| compound | functional | remark | adatom energy at the step bottom relative to the terrace [eV] |
|---|---|---|---|
| lone Ir adatom at an A-type step edge on the Ir(111) surface | GGA-PBEsol | - | -1.745 |
| a single Cu adatom at a close-packed step, with Mn in every second site of its edge, of Cu(100) | GGA-PBEsol | the added element's arrangement is assumed | -0.481 |
| a single Ir adatom at a close-packed step of Rh(100) | RPBE | - | -0.368 |